Simulation summary

Compound & Space group & System & Method & Shortest O-Ni distance [Å] & Distance of O from the nearest ideal Si site (a vacated one) [Å] \\
\hline
trinickel silicide & Pm-3m & one O atom captured by the Si monovacancy, O next to 4 Ni & DFT (r2SCAN) & 1.92 & 0.89 \\